Calculated properties

Compound & Space group & Theory & Remark & Highest Γ-point phonon frequency [cm^-1] \\
\hline
rhombohedral magnesium silver bromide (MgAgBr$_3$) & R$\bar{3}$, #148 & PBEsol & without LO-TO splitting & 267 \\
monoclinic chromium tantalum carbide (Cr$_2$Ta$_2$C$_3$) & C2/m, #12 & PBEsol & without LO-TO splitting & 780 \\